DFT results

[DD-PBE0 on HSE06 geometries] A-type lanthanum oxide, Hf(La)–Hf(La) center, charge +1, spin 1/2, about C1 symmetry, nucleus: La with 7 O at 2.38 to 3.04 Å, 3.48 Å from the atom with the most spin, mean of 2 alike (remark: this charge is never the stable one; the isotropic part lacks core polarization): ¹³⁹La isotropic hyperfine coupling constant = 27.6 MHz, anisotropic HF constant b of ¹³⁹La (defined by A∥ = a + 2b) = 6.06 MHz